According to GFN1-xTB (tight binding), SnSi2Ge3 [P3m1] ((0001) in-plane biaxial strain of +1%) has an energy relative to the unstrained structure of 1.885 meV/atom and an average in-plane stress (tensile positive) of 1.257 GPa. At the PBE+D3 level, RbLaAu4O8 [I-4] (remark: doubtful: it includes the strain energy of another functional's geometry) shows a formation energy of -0.99 eV per atom.